Calculated properties

A H atom occupying an As lattice site in tetragonal ordered AlSb0.5As0.5 (P-4m2, no. 115) (alloy with an ordered atomic arrangement) was studied in r2SCAN+rVV10, where its nearest-neighbour H–Al distance, charge state +2 equals 1.87 angstrom, its Δr(H) from the lattice site, q = +2 equals 1.11 angstrom, its nearest-neighbour H–Al distance, charge state 0 equals 1.79 angstrom, its Δr(H) from the lattice site, q = 0 equals 1.41 angstrom, its nearest-neighbour H–Al distance, charge state -1 equals 1.66 angstrom and its Δr(H) from the lattice site, q = -1 equals 1.32 angstrom.